First-principles data

r2SCAN predicts that rock-salt LaP (Fm-3m) has an E_form of -1.82 eV per atom. As measured, LaP (Fm-3m) has a formation enthalpy of -72.2 kcal/mol (NaCl type).

HSEsol gives defect chalcopyrite cadmium indium telluride an E_form of -0.47 eV per atom.

r2SCAN+rVV10 predicts that BiGaO₃ (Pcca, no. 54) has an E_form of -1.74 eV per atom.

r2SCAN predicts that V4Mn3Os (Pmmm) has an E_form of -0.27 eV per atom.

r2SCAN+rVV10 gives dilithium metasilicate (Li₂SiO₃) (Cmc2₁, no. 36) an E_form of -2.77 eV per atom. Measurements on it find a formation enthalpy of -1649.5 kJ/mol (orthorhombic, 298.15 K).

HSE06+D3 gives InAlTeS₂ (Cmc2₁, no. 36) an E_form of -0.76 eV per atom.

r2SCAN predicts that NaScZrO₄ (Pmc2₁, no. 26) has an E_form of -3.37 eV per atom.

r2SCAN predicts that bilayer Ruddlesden-Popper Sr₃Mo₂O₇ has an E_form of -2.70 eV per atom.

r2SCAN gives Na4PbO4 (P-1) an E_form of -1.43 eV per atom.

r2SCAN gives Ca₅La (P6̄m2, no. 187) an E_form of 0.01 eV per atom.

r2SCAN+rVV10 gives alacranite (As₈S₉) an E_form of -0.16 eV per atom.

r2SCAN predicts that CuCdP (F-43m) has an E_form of 0.05 eV per atom.